compound & case & theory & remark & result \\
\hline
a-InGaZnO (In:Ga:Zn = 3:1:1) & Zn atom (with a share of the trapped electrons; neighbours O at 1.95, 1.99 and 2.11 Å; nearest metal Ga at 2.34 Å; 3.88 Å from the defect) at interstitial H (charge -1; as a hydroxyl; nearest metals Zn at 2.3 Å, Zn at 2.4 Å, Ga at 2.5 Å, Ga at 2.6 Å and In at 2.6 Å) & r²SCAN & a learned potential made the glass; it may ionize in a larger cell; metals trap two of the electrons, and in HSE06 such forms are almost never as stable as charge +1 & s-electron gain inside the atomic sphere vs. the same atom with no defect 0.07 \\
zinc-blende Si$_{0.5}$Ge$_{0.5}$ & V$_{\mathrm{Si}}$–V$_{\mathrm{Ge}}$ center, an ordered alloy, charge -1, spin 1/2, about C1 symmetry, nucleus: Si with 3 Ge at 2.47 to 2.61 Å and 2 Si at 2.78 to 2.82 Å, 4.41 Å from the atom with the most spin & HSE06 & the ground state is unsure; sensitive to the k-mesh; rough, as it's sensitive to the k-mesh; the isotropic part lacks core polarization & isotropic part of the ²⁹Si hyperfine tensor -46.5 MHz; b(²⁹Si) (A∥ = a + 2b) 2.33 MHz \\
bcc Mo Σ9 (221)[1-10] symmetrical tilt grain boundary containing Zn & dopant on Mo site, 1.12 dopant atoms/nm² & LAK + Landauer transport & the same calculation in r2SCAN missed its lab check on pure metals' clean boundaries; may not be converged & excess specific resistance relative to the clean boundary -0.030 fΩ m²; resistance-area product 0.915 fΩ m²; average reflection probability R 51.3 %; area-normalised Landauer conductance, G/A 0.5608 ×10¹⁵ S/m² \\
amorphous ternary oxide containing gallium and zinc in a mole ratio of 5 to 1 & O atom (bonded to 3 Ga; 2.52 Å from the defect) at interstitial H (charge -1; as H on metal; nearest metals Ga at 1.5 Å, Ga at 1.8 Å, Ga at 3.0 Å, Ga at 3.1 Å and Ga at 3.2 Å) & HSE06 on r²SCAN geometries & such values missed their lab check; a learned potential made the glass; usually not the lowest form at this charge & ¹⁷O QCC (C_Q) 5.88 MHz \\